Calculated properties

Within MEAM (force field), CoCu5 (space group P4/mmm) (+0.75% uniaxial strain along [001]) (remark: without LO-TO splitting) is found to have a top zone-centre optical mode of 220 1/cm.
MgCd$_3$Se$_4$ (space group P$\bar{4}$3m, cubic) was studied in r2SCAN, where its volume per atom equals 28.2 Å³/atom.